| Crystal | Case | Method | Result |
|---|---|---|---|
| product complex of the gas-phase protolysis InCp + CH3SH → In(CH3S) + CpH | calculated as a singlet | ωB97X-D3(BJ) | r_In–C (bond cleaved in the reaction) 3.07 Å; Mayer bond order of the reaction's scissile In–C bond 0.20; r_H–S (bond cleaved in the reaction) 4.34 Å; Mayer bond order of the reaction's scissile H–S bond 0.00; In–S distance (bond formed in the reaction) 2.47 Å; Mayer bond order (MBO) of the In–S bond created during the reaction 0.92 |
| transition state of the gas-phase ligand exchange Ni(CH2CHCH2)Cp + In(CH3)3 → Ni(CH3)Cp + In(CH2CHCH2)(CH3)2 | along the singlet reaction coordinate | ωB97X-D3(BJ) | d(In–C) of the forming bond 2.29 Å; forming-bond In-C Mayer BO 0.66 |